Simulation summary

Formula	Space group	System	Theory	Remark	Result
HfZrO4	Pc	Ti on Hf's site next to interstitial H, polar orthorhombic phase, Hf and Zr in alternate (001) planes, charge +1	r²SCAN	such values missed their lab check, which had only other elements; the frozen core may make Hf's shifts 10 to 20% too large	initial-state Hf 4f binding-energy shift from the perfect crystal (one atom 3.1 Å from the defect's centre) 0.15 eV; initial-state Hf 4f binding-energy shift from the perfect crystal (one atom 3.2 Å from the defect's centre) 0.20 eV
monoclinic HfO$_{2}$	P2$_{1}$/c	Sn–Ta defect pair (SnHf–TaHf), in the q = -1 charge state	r²SCAN	such values missed their lab check, which had only other elements	initial-state Hf 4f binding-energy shift from the perfect crystal (one atom 3.2 Å from the defect's centre) -0.06 eV; initial-state Hf 4f binding-energy shift from the perfect crystal (one atom 3.9 Å from the defect's centre) -0.34 eV; initial-state Hf 4f binding-energy shift from the perfect crystal (one atom 4.1 Å from the defect's centre) -0.34 eV; initial-state Hf 4f binding-energy shift from the perfect crystal (one atom 4.4 Å from the defect's centre) -0.07 eV